Simulation summary

formula; symmetry; functional; B_0 [GPa]
elpasolite Cs2NaLaCl6; Fm-3m; GGA-PBE; 17